Crystal & System & Functional & Remark & Solute segregation energy, referenced to a substitutional site in bulk Ir (negative values favour segregation) [eV] \\
\hline
Sn impurity at the Σ5 (210)[001] symmetric tilt grain boundary in face-centered cubic Ir & most open Ir substitutional site, solute coverage 1/0.83 nm⁻² & r2SCAN & this method missed its lab check & -1.01 \\